Computed values

* beta-Ga2O3 (space group C2/m), N on O's site next to a vacancy of O, charge +2, spin 1/2, on the O site with 4 Ga at a mean 2.01 Å and the O site with 3 Ga at a mean 1.87 Å, about C1 symmetry, nucleus: Ga with 6 O at 1.92 to 2.09 Å, 3.43 Å from the atom with the most spin: HSE (remark: the isotropic part lacks core polarization) principal value of A(⁶⁹Ga) closest to zero -5.36 MHz, ⁶⁹Ga principal hyperfine coupling constant (second largest in magnitude) -6.50 MHz, principal value of A(⁶⁹Ga) with the greatest magnitude -6.51 MHz
* GaN, Fe atom occupying a Ga lattice site (Fe_Ga), charge -1, spin 2, about Cs symmetry, nucleus: Ga with 4 N at 1.92 to 1.96 Å, 3.15 Å from the atom with the most spin: HSE (remark: the isotropic part lacks core polarization) principal value of A(⁶⁹Ga) closest to zero 8.59 MHz, ⁶⁹Ga principal hyperfine coupling constant (second largest in magnitude) 9.46 MHz, principal value of A(⁶⁹Ga) with the greatest magnitude 11.2 MHz